DFT results

## Li5V12O30 (space group C2/m)
r2SCAN meta-GGA results
bulk modulus B$_0$: 97 GPa